At the PBEsol level, AgCuZnSiSe₄ (I4̄, #82) (biaxially strained by -0.5% in the (100) plane) shows a lowest q = 0 optical phonon frequency ν_opt (minus sign if imaginary) of 43.50 cm^-1.

According to PET-OMat-S+D3(BJ) (machine-learned potential), Cu₂InAlTe₄ (I4̄, #82) has a lowest q = 0 optical phonon frequency ν_opt (minus sign if imaginary) of 44.72 cm^-1, an average lattice thermal conductivity at 300 K of 6.276 W m⁻¹ K⁻¹, an in-plane (⊥ c) lattice thermal conductivity at 300 K of 6.557 W m⁻¹ K⁻¹, a phonon thermal conductivity along the c-axis at 300 K of 5.713 W m⁻¹ K⁻¹ and a mean phonon thermal conductivity κ_ph at 300 K, excluding phonon-isotope scattering of 6.367 W m⁻¹ K⁻¹.

According to HSE06, Li₂InGaTe₄ (I4̄, #82) has a lowest q = 0 optical phonon frequency ν_opt (minus sign if imaginary) of 49.11 cm^-1.

At the PET-MAD-S 1.6 (machine-learned potential) level, HfSn2 (I4/mcm) shows a lowest q = 0 optical phonon frequency ν_opt (minus sign if imaginary) of 46.39 cm^-1.

At the PET-OMat-S (machine-learned potential) level, K₃In₂Br₅ (I4/mmm, #139) (applied [110]–[001] shear of +1.12%) shows a lowest q = 0 optical phonon frequency ν_opt (minus sign if imaginary) of 17.42 cm^-1.

According to SevenNet-l3i5 (machine-learned potential), Co₃Cu (P4/mmm, #123) has a lowest q = 0 optical phonon frequency ν_opt (minus sign if imaginary) of 119.0 cm^-1.

At the r²SCAN level, Pb₂SnSTe₂ (P3m1, #156) shows a lowest q = 0 optical phonon frequency ν_opt (minus sign if imaginary) of 15.00 cm^-1.

According to MEAM (force field), rock-salt TiC (Fm-3m) (+1% uniaxial strain along [111]) has a lowest q = 0 optical phonon frequency ν_opt (minus sign if imaginary) of 692.7 cm^-1.